First-principles data

When a Zn atom (bonded to 4 O; 3.20 Å from the defect) at an O vacancy holding two H (charge 0; as two H on metals; the missing O was bonded to 2 Ga and 1 Zn; nearest metals Ga at 1.7 Å, Zn at 1.9 Å, Ga at 2.9 Å, Zn at 3.4 Å and Zn at 3.6 Å) in amorphous GaZnO_x (Ga/Zn = 1/5) is calculated with r²SCAN (remark: such values missed their lab check; a learned potential made the glass; includes a lasting rearrangement of the glass; the sign means little, as η is near 1), the quadrupole coupling C_Q of ⁶⁷Zn is 17.0 MHz and the field-gradient asymmetry η is 0.90. We ran r²SCAN on an O atom (bonded to 1 In, 1 Ga and 1 Zn at 1.85 to 2.05 Å) in a-InGaZnO4 (low density, 5.53 g/cc) (defect-free, quenched sample 2) (remark: such values missed their lab check; a learned potential made the glass) and found that its quadrupole coupling C_Q of ¹⁷O is 4.60 MHz and its field-gradient asymmetry η is 0.44. When layered hexagonal Al0.67Sc0.33N (layers constrained to be planar) co-doped with 4.17% Mg on the cation sublattice and 4.17% O on the anion sublattice (stress-free, one quasi-random Al30Sc16Mg2N46O2 cell) is calculated with HSE06 on r²SCAN+rVV10 geometries (remark: not checked against measurements), the energy relative to the wurtzite phase is 63.3 meV per formula unit. When the gas-phase protolysis WOCl4 + (CH3)3CNH2 → WO((CH3)3CNH)Cl3 + HCl is calculated with ωB97M-V//ωB97X-D3(BJ) (remark: this method missed its lab check on activation energies), the activation enthalpy at 298 K (from separated reactants, singlet path) is 22.4 kJ/mol. When PF* dissociation to F* and P* on the Ni/Si-terminated NiSi(111) surface is calculated with optB88-vdW//rev-vdW-DF2 (remark: the same calculation in rev-vdW-DF2 missed its lab check), the activation barrier from the adsorbed reactant is 0.35 eV. When wurtzite GaN with Sc on 41.7% of the cation sites ((0001) film at +2% biaxial strain, one quasi-random Ga28Sc20N48 cell, uniform polarization reversal through the layered hexagonal structure) is calculated with LDA (remark: the same calculation in r2SCAN+rVV10 missed its lab check; real films switch at far lower fields), the intrinsic coercive field from the path's steepest slope (forward) is 13.8 MV/cm and the intrinsic coercive field from the path's steepest slope (backward) is 13.9 MV/cm. We ran LAK on r²SCAN geometries on an O atom (bonded to 1 In, 1 Ga and 2 Zn; 3.14 Å from the defect) at interstitial H (charge -1; as H on metal; nearest metals Ga at 1.6 Å, Ga at 2.0 Å, Zn at 2.6 Å, Zn at 3.1 Å and In at 3.3 Å) in amorphous In-Ga-Zn oxide (In:Ga:Zn = 2:1:3) (remark: such values missed their lab check; a learned potential made the glass; usually not the lowest form at this charge; the sign means little, as η is near 1) and found that its quadrupole coupling C_Q of ¹⁷O is 4.09 MHz. We ran a collision-limit estimate on r²SCAN-D4//PBE0-D3(BJ) on the gas-phase reaction PMe2(OEt) → PMe2 + OEt (remark: not checked against measurements) and found that its log10 of an upper bound on the high-pressure rate constant in s⁻¹ (200 °C) is -15.6, its log10 of an upper bound on the high-pressure rate constant in s⁻¹ (300 °C) is -9.4 and its log10 of an upper bound on the high-pressure rate constant in s⁻¹ (400 °C) is -5.0. We ran r²SCAN on gold incorporated on the gallium sublattice in gallium monoarsenide (remark: this charge state isn't settled) and found that its Bader charge of the Au atom (defect charge 0) is -0.24 e. When dissociation of adsorbed CH3F into adsorbed CH3 and an adsorbed F atom on Si-terminated PtSi(011) (axes b < a < c) is calculated with RPBE//rev-vdW-DF2, the activation barrier from the adsorbed reactant is 0.54 eV and the energy of the transition state relative to the gas-phase reactant is 0.62 eV. When the H3PO4-aided reaction of Si(NH2)3-NHSiF3 (SiN cluster model) with liquid water to break the Si-N bond (3 further explicit waters, etchant at 1 mol/L, an alternative to the lowest path found, associative path) is calculated with PBE0-D3(BJ)/SMD//B3LYP-D4 (remark: this method missed its lab check; ωB97M-V's Si-N barriers are far below those from measured etch rates), the Gibbs energy barrier at 25 °C (largest rise from the reactants or any minimum reached first) is 109.0 kJ/mol. When a Zn atom (bonded to 5 O; 3.26 Å from the defect) at interstitial H (charge -1; as H on metal; nearest metals Zn at 1.6 Å, Zn at 1.8 Å, Ga at 2.8 Å, Ga at 2.9 Å and Ga at 3.1 Å) in amorphous Ga-Zn oxide (Ga:Zn = 1:2) is calculated with r²SCAN (remark: such values missed their lab check; a learned potential made the glass; usually not the lowest form at this charge), the quadrupole coupling C_Q of ⁶⁷Zn is 16.7 MHz and the field-gradient asymmetry η is 0.44. When the reaction AlH(CH3)2* + TaCl5* → AlH(CH3)2Cl* + TaCl4* on Al-terminated Al3Ta(110) is calculated with r²SCAN+rVV10//rev-vdW-DF2 (remark: this method puts whole depositions too far uphill; the program warned about an electronic state), the reaction energy (each species adsorbed separately) is -0.56 eV. We ran r²SCAN+rVV10//rev-vdW-DF2 on RuO(C2H4)F3_ads on ruthenium (0001) (remark: the same calculation in rev-vdW-DF2 missed its lab check) and found that its formation energy (against Ru(s), CH4(g), HF(g), H2O(g) and H2(g)) is 1.00 eV. When a C dangling bond (backed by three Si) with added F near the interface of Al2O3 on 4H-SiC(0001) (1.1 Å into the 4H-SiC from interface 2, the C face, (000-1), of 4H-SiC against Al2O3) is calculated with r²SCAN (remark: one site in one model; the site was built around H, so may be tight; a lower structure may be missing; the passivant also bonds to other atoms; not checked against measurements), the passivation reaction energy (negative if exothermic) exchanging atoms with F2 molecules (Fermi level at mid-gap of 4H-SiC) is -2.13 eV and the passivation reaction energy (negative if exothermic) from HF, releasing 1/2 H2 (Fermi level at mid-gap of 4H-SiC) is 0.69 eV. We ran HSE06 on r²SCAN+rVV10 geometries on antipolar orthorhombic (Pbca) HfO2 (clamped to the polar phase's (001) plane at +2% biaxial strain, in its own lowest orientation) (remark: not checked against measurements) and found that its energy relative to the polar Pca21 film is -14.7 meV per formula unit. When the hydrogen interstitial complexed with oxygen incorporated on the fluorine sublattice in cubic calcium difluoride (in its lowest form at each charge) is calculated with r²SCAN (remark: the pair may not be bound; not checked against measurements), the lowest principal value of the elastic dipole (positive if it expands the crystal) (charge +2, Fermi level at the valence band top) is 7.7 eV, the middle principal value of the elastic dipole (positive if it expands the crystal) (charge +2, Fermi level at the valence band top) is 8.6 eV and the highest principal value of the elastic dipole (positive if it expands the crystal) (charge +2, Fermi level at the valence band top) is 11.1 eV. We ran r²SCAN+rVV10 on the Ir_3 cluster on α-cristobalite SiO2(101) (4.9 Si-H/nm²) (lowest form found, including any reaction with the surface) (remark: this method missed its lab check; it reacts with the surface, and a lower structure may well be missing) and found that its energy per atom relative to the bulk metal is 2.53 eV and its binding energy per atom against free atoms (positive if bound) is 5.04 eV. We ran optB88-vdW//rev-vdW-DF2 on the reaction SiF3N(CH3)2* → SiF2N(CH3)2* + F* on Si-terminated tetragonal MoSi2(112) (remark: the same calculation in rev-vdW-DF2 missed its lab check) and found that its activation barrier from the adsorbed reactant is 0.50 eV and its energy of the transition state relative to the gas-phase reactant is -0.39 eV. When O_i defect in amorphous In-Ga-Zn oxide, cation ratio In:Ga:Zn = 2:3:1 (at a site where it rests at charge 0 as a peroxide ion, with O bonded to Ga at 1.94 Å, In at 2.12 Å, and O bonded to Ga at 2.00 Å, In at 2.61 Å, Fermi level at the conduction band minimum, against ½O2) is calculated with r²SCAN (remark: a learned potential made the glass; not checked against measurements, and a related check on crystals missed; one site in one model), the formation energy (charge 0) is 0.91 eV. When hexagonal NiP2Zr2 (#194) (r2SCAN structure) is calculated with HSE06, the mean Fermi velocity is 6.23 ×10⁵ m/s. We ran r²SCAN ΔSCF on r²SCAN+rVV10 geometries on a C atom (bonded to H, C and N) of intact adsorbed pyrrole on bare C54-phase TiSi2(001) (coverage 0.64 per nm²) (remark: not checked against measurements; the thin slab distorts; the surface is metastable, as it has a lower form) and found that its core-level C 1s binding-energy shift (relative to C bonded to H, N and C in gaseous pyrrole, after adding the adsorbate-free surface's work function) is -1.79 eV, its initial-state part of the C 1s shift (relative to C bonded to H, N and C in gaseous pyrrole, after adding the adsorbate-free surface's work function) is 0.89 eV and its final-state (screening) part of the C 1s shift (relative to C bonded to H, N and C in gaseous pyrrole, after adding the adsorbate-free surface's work function) is -2.68 eV. We ran r²SCAN on cubic ruthenium monoaluminide (#221) (under a constant hydrostatic pressure of 4 GPa, in shear on (110) along [001], other stresses relaxed, stress and strain counted from the hydrostatic state) (remark: run without spin, though a magnetic state lies lower at the highest stress) and found that its distance between the Ru-Al neighbours that the load stretches most (at 0% shear strain) is 2.567 Å, its distance between the Ru-Al neighbours that the load stretches most (at 1.4% shear strain) is 2.584 Å, its distance between the Ru-Al neighbours that the load stretches most (at 3.5% shear strain) is 2.612 Å, its distance between the Ru-Al neighbours that the load stretches most (at 7% shear strain) is 2.664 Å, its distance between the Ru-Al neighbours that the load stretches most (at 10.5% shear strain) is 2.721 Å and its distance between the Ru-Al neighbours that the load stretches most (at 14% shear strain) is 2.782 Å. We ran r²SCAN+rVV10 on a free-standing (100) film of 6 cation layers cut from polar orthorhombic (Pca21) ZrO2 (polar axis c, with 1 × (O replaced by 2 Cl) on each face per 26 Å² cell) (remark: not checked against measurements) and found that its mean bond length in cation layer 1 (counted from the surface, mean of both faces) is 2.160 Å, its mean bond length in cation layer 2 (counted from the surface, mean of both faces) is 2.156 Å and its mean bond length in cation layer 3 (counted from the surface, mean of both faces) is 2.149 Å. We ran r²SCAN+rVV10 on monoclinic P21/c HfO2 co-doped with Al (6.25%) and V (6.25%) on the cation sublattice (stress-free, one quasi-random Hf28Al2V2O64 cell) and found that its effective coordination number of Al is 4.8, its mean bond length of Al is 1.882 Å, its effective coordination number of Hf is 6.5, its mean bond length of Hf is 2.114 Å, its effective coordination number of V is 4.5 and its mean bond length of V is 1.821 Å. When the molybdenum interstitial in α-beryllium monoxide (with the pure elements as reservoirs) is calculated with HSE06 (remark: a lower state may be missing; an unsure finite-size correction; the guest may have taken a host atom's site; a hybrid suits this metal reservoir poorly; not checked against measurements), the formation energy with Fermi level at valence band top (charge +5) is -2.49 eV. When the elementary step *Al(Me-amd)I2 → *Al(Me-amd)I + *I on Al3Sc(111) (Al/Sc-terminated) (Me-amd: N,N'-dimethylacetamidinate) is calculated with rev-vdW-DF2 (remark: this method puts whole depositions too far uphill; an adsorbate has partly split), the reaction energy (each species adsorbed separately) is -0.18 eV. We ran transition-state theory on RPBE//r²SCAN+rVV10 on the reaction Ge (second layer) + Si (top layer) → Ge (top layer) + Si (second layer) (direct exchange between the top two layers; the two bonded atoms swap places directly, with no adatom or vacancy to help) on H/Si(001)-(2×1) with ε∥ = +1.5% (2.44 nm² cell) (remark: not checked against measurements; a bare dimer is flat rather than buckled in some state; on this stretched face a flat dimer may be lower) and found that its log10 of the rate constant of crossing the barrier in s⁻¹ (400 °C) is -11.5, its log10 of the rate constant of crossing the barrier in s⁻¹ (600 °C) is -5.5, its log10 of the rate constant of crossing the barrier in s⁻¹ (800 °C) is -1.7 and its log10 of the rate constant of crossing the barrier in s⁻¹ (1000 °C) is 0.9. We ran transition-state theory on optB88-vdW//r²SCAN+rVV10 on the reaction Si-H* + Hf(NMe2)4 → Si-Hf(NMe2)3* + HNMe2 (Hf(NMe2)4 = tetrakis(dimethylamido)hafnium) on 4H-SiC(0001), with one H on each top Si atom (0.98 nm² cell, gas at 10 Pa) (remark: r2SCAN+rVV10 missed its lab check on sticking probabilities; from a constrained structure, not a true saddle; on the hexagonally stacked one of this polytype's two terraces; with estimated vibrations) and found that its log10 of the net rate per site in s⁻¹, ignoring competing reactions (150 °C) is -8.2, its log10 of the net rate per site in s⁻¹, ignoring competing reactions (250 °C) is -7.7, its log10 of the net rate per site in s⁻¹, ignoring competing reactions (350 °C) is -7.3 and its log10 of the net rate per site in s⁻¹, ignoring competing reactions (450 °C) is -7.0. We ran r²SCAN+rVV10 on a shorted parallel-plate capacitor made of (0001)-oriented WZ Al0.67Sc0.33N and (111)-oriented, nitrogen-terminated VN electrodes (8 cation planes thick, ordered alloy with zigzag chains of the rarer cation, rock-salt VN strained to fit the film, abrupt single-domain model) (remark: this method missed its lab check; an electrode reconstructed; sensitive to spin; includes any change in the interface's bonding) and found that its change in the electron barrier on polarization switching (pointing away from the electrode minus toward it) is 0.05 eV, its change in the electron barrier on polarization switching (pointing away from the electrode minus toward it, scaled to a thick film) is 0.06 eV and its effective screening length is 0.002 Å. We ran DD-PBE0 on HSE06 geometries on silicon incorporated on the aluminum sublattice in aluminium nitride (charge 0, spin 1/2, about Cs symmetry, nucleus: Al with 4 N at 1.88 to 1.90 Å, 3.15 Å from the atom with the most spin) (remark: this charge is never the stable one) and found that its quadrupole coupling eQVzz/h of ²⁷Al is -2.06 MHz and its net spin on the atom (in its Voronoi cell) is 0.020 electrons. We ran RPBE//rev-vdW-DF2 on the adsorption system SiH2OC(CH3)(CHC(CH3)(O)) on platinum (111) (remark: the same calculation in rev-vdW-DF2 missed its lab check; some starts fell apart, so it may be short-lived) and found that its formation energy (against CH4(g), H2O(g), SiH4(g) and H2(g)) is 5.52 eV.